formula	space group	system	theory	remark	result
rhombohedral Ag1 Au2 Mg4 Rh1	R-3m, #166	Sn_Mg defect (next to 3 Ag, 4 Au, 6 Mg and 1 Rh), 1 out of 16	optB88-vdW	-	density of states within about 0.4 eV of the Fermi energy 0.306 states/eV per atom
tetragonal Al5 Ni4 Ru1	P4/mmm, #123	Ga_Al defect (site 3 of 3), 1 out of 20	DFT (PBEsol)	-	substitutional energy 0.50 eV
monoclinic Ge1 La4 Sb1 (001) surface	P21/m, #11	8.6-Å-thick slab	HSE06 hybrid DFT	-	density of states within about 0.2 eV of the Fermi energy 1.026 states/eV per atom
rhombohedral Al1 Cu2 Ir1 Sc4 (10-10) surface	R-3m, #166	6.6-Å-thick slab	DFT-LDA	-	workfunction 3.23 eV
popovite (Cu5As2O10)	-	V_Cu[0] defect (site 3 of 3), supercell of 34 atoms	r2SCAN meta-GGA	-	net spin magnetization integrated over the cell 6.999 μB; largest local magnetic moment (spin contribution) 0.716 μB
hexagonal Cu1 In3 La3 Rh2 (10-10) surface	P-62m, #189	13.0-Å-thick slab	vdW-DF2	doubtful: it includes the strain energy of another functional's geometry	γ_surf 0.78 J/m2
rhombohedral Co1 Cu2 Pt2 (11-20) surface	R3m, #160	6.7-Å-thick slab	HSE06 hybrid DFT	-	computed electronic band gap 0.00 eV
zinc-blende indium(III) arsenide	F-43m, #216	Sb_In defect, 1 out of 16	HSE06 hybrid DFT	doubtful: it includes the strain energy of another functional's geometry	substitutional energy 2.16 eV
stannite CZGSe	I-42m, #121	Ir_Cu defect, 1 out of 8	r2SCAN meta-GGA	-	lattice parameter along the a axis 5.603 Å; lattice parameter c 11.23 Å; average nearest-neighbor distance at the 4-coordinate dopant site 2.403 Å; volume change per atom 1.125 %
orthorhombic Ag1 Au1 Rh1 Y1	Pmmm, #47	Li_Ag defect, 1 out of 8	r2SCAN-L	doubtful	density of states within about 0.4 eV of the Fermi energy 0.244 states/eV per atom
monoclinic ordered Sr0.5Ca0.5PdGa2Si	C2, #5	-	HSE06 hybrid DFT	-	computed electronic band gap 0.00 eV
CaMnIrGe2	I-4m2	(100) surface, 8.0 Å film	DFT (PBEsol)	-	γ_surf 1.54 J/m2